Computed values

With PBE+D3(BJ), we obtain for GaAlNAs (P3m1, trigonal) (remark: doubtful) a DOS near EF (about ±0.4 eV) of 0.117 states/eV per atom.
With DFT-PBE, we obtain for a neutral missing silicon atom (V_Si) in YTiSi (P4/nmm, tetragonal) (24-atom cell) a DOS near EF (about ±0.4 eV) of 1.064 states/eV per atom, an electron spin polarization in an energy window around EF of -3.78 % and a largest local spin magnetic moment μ_spin of 0.351 Bohr magnetons.
Calculations on a nanosheet of W2Mo2Te3Se5 with MS2 yield a DOS near EF (about ±0.4 eV) of 0.217 states/eV per atom.
With r²SCAN+SOC, we obtain for La3Ag4Sn4 (Immm) a DOS near EF (about ±0.4 eV) of 0.261 states/eV per atom.
Calculations on TiMoTe4 (Pmn2_1, orthorhombic) with DFT (LDA) yield a DOS near EF (about ±0.4 eV) of 0.685 states/eV per atom.
Calculations on a neutral missing lead atom (V_Pb) in PbSiGe2 (R3m, rhombohedral) (28-atom cell) with DFT (LDA) yield a DOS near EF (about ±0.4 eV) of 0.288 states/eV per atom.
Calculations on AgPt3Au2 (C2, monoclinic) with DFT-PBEsol yield a DOS near EF (about ±0.4 eV) of 0.805 states/eV per atom.
Calculations on neutral selenium on the platinum site (Se_Pt) in TaPtSe4 (P-3m1, trigonal) (24-atom cell) with rev-vdW-DF2 yield a DOS near EF (about ±0.4 eV) of 0.348 states/eV per atom.
With DFT-PBE, we obtain for a neutral missing tantalum atom (V_Ta) in TaSi3C4 (P3m1, trigonal) (32-atom cell) (remark: doubtful) a DOS near EF (about ±0.4 eV) of 0.165 states/eV per atom.
Calculations on Sc2PdCdZn2 (Amm2, orthorhombic) with DFT-PBEsol (remark: doubtful: the average over energy may be far from the value at the Fermi level itself, and can even change the other way) yield a DOS near EF (about ±0.4 eV) of 0.807 states/eV per atom.
With DFT-PBEsol, we obtain for Y2Al5In (I4/mmm, tetragonal) a DOS near EF (about ±0.4 eV) of 0.357 states/eV per atom.
With revPBE, we obtain for a silver substitutional on copper (Ag_Cu) in C15 MgCu2 (1 in 16) a DOS near EF (about ±0.4 eV) of 0.383 states/eV per atom.
Calculations on a neutral missing zirconium atom (V_Zr) in Zr3Ti2Si3 (P6_3/mcm, hexagonal) (32-atom cell) with DFT-PBEsol yield a DOS near EF (about ±0.4 eV) of 0.644 states/eV per atom.
With DFT-PBE, we obtain for a boron substitutional on carbon (B_C) in tetragonal LaC2 (I4/mmm, tetragonal) (1 in 16) a DOS near EF (about ±0.4 eV) of 0.327 states/eV per atom.
With DFT-PBE, we obtain for an arsenic substitutional on phosphorus (As_P) (site 1 of 2) in Sn4P3 (R-3m, rhombohedral) (1 in 12) (remark: doubtful) a DOS near EF (about ±0.4 eV) of 0.314 states/eV per atom.
With DFT-PBEsol, we obtain for an aluminum substitutional on germanium (Al_Ge) in full-Heusler LiPd2Ge (12.5% Al) a DOS near EF (about ±0.4 eV) of 0.452 states/eV per atom.